{"compound": "MnFe2Co8Ni", "space_group": "Cmm2", "system": "-1.2% biaxial strain in the (001) plane", "method": "DFT (PBE)", "density of electronic states g(E) within roughly 0.4 eV on either side of the Fermi level [states/eV per atom]": 1.191, "spin polarization near the Fermi level [%]": -41.47, "max. atomic spin moment m_s [Bohr magnetons]": 2.822, "strain energy E_s [meV/atom]": 2.254, "average in-plane normal stress (+ tensile, − compressive) [GPa]": -2.704}
{"compound": "ordered HfW₀.₅Mo₁.₅N₃", "space_group": "P3m1", "system": "at 6 gigapascals", "method": "TPSS", "density of electronic states g(E) within roughly 0.4 eV on either side of the Fermi level [states/eV per atom]": 0.348}
{"compound": "titanium platinum nickel silicide (Ti₄Pt₃NiSi₈)", "space_group": "Pm", "method": "BLYP", "density of electronic states g(E) within roughly 0.4 eV on either side of the Fermi level [states/eV per atom]": 0.583}
{"compound": "MnAu intermetallic", "space_group": "Pm3̄m", "expt.": "MnAu (CsCl type, tetragonally distorted at room temperature, P4/mmm): ordered moment 4.6 μB (for Mn, extrapolated to 0 K)", "method": "AM05", "density of electronic states g(E) within roughly 0.4 eV on either side of the Fermi level [states/eV per atom]": 0.588, "max. atomic spin moment m_s [Bohr magnetons]": 3.739}
{"compound": "Ta₄Zr₄SiCN₄", "space_group": "C222", "method": "DFT (PBE)", "density of electronic states g(E) within roughly 0.4 eV on either side of the Fermi level [states/eV per atom]": 0.435}
{"compound": "rhombohedral Bi", "space_group": "R3̄m", "method": "PW91", "remark": "doubtful", "density of electronic states g(E) within roughly 0.4 eV on either side of the Fermi level [states/eV per atom]": 0.192}
{"compound": "hafnium vanadium sulfide (Hf₃VS₈)", "space_group": "P2/m", "method": "DFT-LDA", "density of electronic states g(E) within roughly 0.4 eV on either side of the Fermi level [states/eV per atom]": 0.323, "spin polarization near the Fermi level [%]": 61.61, "max. atomic spin moment m_s [Bohr magnetons]": 0.969}
{"compound": "RuCo3NiSi10", "space_group": "Cm", "system": "-2% uniaxial strain along [010]", "method": "DFT (r2SCAN)", "density of electronic states g(E) within roughly 0.4 eV on either side of the Fermi level [states/eV per atom]": 0.322, "strain energy E_s [meV/atom]": 2.546, "uniaxial stress (+ tensile, − compressive) [GPa]": -3.179}
{"compound": "tantalum tungsten silicide (TaW₃Si₈)", "space_group": "Pmmm", "method": "DFT-LDA", "density of electronic states g(E) within roughly 0.4 eV on either side of the Fermi level [states/eV per atom]": 0.218}
{"compound": "HfTiN2", "space_group": "P4/mmm", "method": "DFT (r2SCAN)", "density of electronic states g(E) within roughly 0.4 eV on either side of the Fermi level [states/eV per atom]": 0.373}
{"compound": "FeCr2O4", "space_group": "Fd-3m", "system": "+2% biaxial strain in the (001) plane", "method": "r2SCAN+rVV10", "remark": "doubtful", "density of electronic states g(E) within roughly 0.4 eV on either side of the Fermi level [states/eV per atom]": 0.386, "spin polarization near the Fermi level [%]": 99.08}
{"compound": "tantalum vanadium carbide (Ta₃VC₄)", "space_group": "P2₁/m", "system": "under biaxial strain of +2% in the (001) plane, other dimensions fixed", "method": "LAK", "density of electronic states g(E) within roughly 0.4 eV on either side of the Fermi level [states/eV per atom]": 0.370}
{"compound": "nickel aluminum germanide (Ni₇Al₂Ge₂)", "space_group": "P6̄m2", "method": "DFT-LDA", "density of electronic states g(E) within roughly 0.4 eV on either side of the Fermi level [states/eV per atom]": 0.514}
{"compound": "ordered VSSe₀.₅Te₀.₅", "space_group": "P3m1", "system": "with the lattice vectors of Mo₂S₂SeTe", "method": "PBE+D3(BJ)", "density of electronic states g(E) within roughly 0.4 eV on either side of the Fermi level [states/eV per atom]": 0.559, "spin polarization near the Fermi level [%]": -25.91, "max. atomic spin moment m_s [Bohr magnetons]": 0.857}
{"compound": "hafnium tantalum carbide (HfTa₂C₃)", "space_group": "Cmcm", "method": "DFT-LDA", "remark": "doubtful", "density of electronic states g(E) within roughly 0.4 eV on either side of the Fermi level [states/eV per atom]": 0.279}
{"compound": "manganese platinum antimonide (MnPtSb)", "space_group": "P4/nmm", "method": "DFT-LDA", "remark": "doubtful", "density of electronic states g(E) within roughly 0.4 eV on either side of the Fermi level [states/eV per atom]": 0.502}
{"compound": "GeSi₃C₃Sn", "space_group": "P3m1", "system": "+2% (0001) biaxial strain", "method": "RPBE", "density of electronic states g(E) within roughly 0.4 eV on either side of the Fermi level [states/eV per atom]": 0.117}
{"compound": "vanadium aluminum nitride (V₃Al₂N)", "space_group": "P4₁32", "system": "+3% (001) biaxial strain", "method": "DFT (r2SCAN)", "density of electronic states g(E) within roughly 0.4 eV on either side of the Fermi level [states/eV per atom]": 0.587, "strain energy E_s [meV/atom]": 25.62, "average in-plane normal stress (+ tensile, − compressive) [GPa]": 11.10}
{"compound": "tungsten tantalum chromium nitride (WTa₅Cr₂N₈)", "space_group": "C2/m", "system": "without spin polarization", "method": "DFT (PBEsol)", "density of electronic states g(E) within roughly 0.4 eV on either side of the Fermi level [states/eV per atom]": 0.449, "E − E(FM start) [meV per Cr atom]": 8.22}
{"compound": "cobalt platinum nickel silicide (CoPtNi₆Si₈)", "space_group": "Pm", "system": "at 10 gigapascals", "method": "r2SCAN+rVV10", "density of electronic states g(E) within roughly 0.4 eV on either side of the Fermi level [states/eV per atom]": 0.243}
{"compound": "Nb₃Pt₂Al₇ intermetallic", "space_group": "Fmmm", "system": "with the lattice vectors of Nb₃Ni₂Al₇", "method": "r2SCAN+rVV10", "density of electronic states g(E) within roughly 0.4 eV on either side of the Fermi level [states/eV per atom]": 0.638}
{"compound": "Ti₁₂In₂TlSn intermetallic", "space_group": "P6̄m2", "system": "under uniaxial strain of +1.5% in the [0001] direction", "method": "PW91", "density of electronic states g(E) within roughly 0.4 eV on either side of the Fermi level [states/eV per atom]": 1.223}
{"compound": "PbSiCSn", "space_group": "Cm", "system": "at 1.5 GPa", "method": "DFT (PBEsol)", "density of electronic states g(E) within roughly 0.4 eV on either side of the Fermi level [states/eV per atom]": 0.329}
{"compound": "VCrSe2", "space_group": "C2/m", "system": "+2% biaxial strain in the (001) plane, other dimensions held", "method": "DFT (PBE)", "density of electronic states g(E) within roughly 0.4 eV on either side of the Fermi level [states/eV per atom]": 0.644, "max. atomic spin moment m_s [Bohr magnetons]": 3.468, "strain energy E_s [meV/atom]": 6.753, "average in-plane normal stress (+ tensile, − compressive) [GPa]": 2.991}
{"compound": "strontium ruthenium tin oxide (Sr₂RuSnO₆)", "space_group": "I4/m", "method": "DFT (PBE)", "remark": "not the ground state", "density of electronic states g(E) within roughly 0.4 eV on either side of the Fermi level [states/eV per atom]": 0.332, "spin polarization near the Fermi level [%]": -85.85, "max. atomic spin moment m_s [Bohr magnetons]": 1.412}
{"compound": "BeAu4O6", "space_group": "R-3m", "system": "on the lattice of BeCu4O6", "method": "DFT (PBEsol)", "remark": "doubtful", "density of electronic states g(E) within roughly 0.4 eV on either side of the Fermi level [states/eV per atom]": 0.380}
{"compound": "Cr", "space_group": "I-43m", "method": "DFT (PBE)", "density of electronic states g(E) within roughly 0.4 eV on either side of the Fermi level [states/eV per atom]": 1.312, "spin polarization near the Fermi level [%]": 0.49}
{"compound": "tin carbide (Sn₂C)", "space_group": "P3m1", "method": "DFT (PBEsol)", "density of electronic states g(E) within roughly 0.4 eV on either side of the Fermi level [states/eV per atom]": 0.264}
{"compound": "NbSiO₄", "space_group": "P2", "method": "revTPSS", "density of electronic states g(E) within roughly 0.4 eV on either side of the Fermi level [states/eV per atom]": 0.323}
{"compound": "tantalum titanium silicide (Ta₃TiSi₈)", "space_group": "C222", "method": "WC", "density of electronic states g(E) within roughly 0.4 eV on either side of the Fermi level [states/eV per atom]": 0.314}
{"compound": "RuCoNi2Si8", "space_group": "P2/m", "system": "+2.4% biaxial strain in the (001) plane", "method": "SCAN", "density of electronic states g(E) within roughly 0.4 eV on either side of the Fermi level [states/eV per atom]": 0.287}
{"compound": "ordered Ge₀.₅Si₄.₅C₂", "space_group": "Cm", "system": "+1% (100) biaxial strain", "method": "GFN1-xTB (tight binding)", "density of electronic states g(E) within roughly 0.4 eV on either side of the Fermi level [states/eV per atom]": 0.083, "strain energy E_s [meV/atom]": 2.409, "average in-plane normal stress (+ tensile, − compressive) [GPa]": 2.543}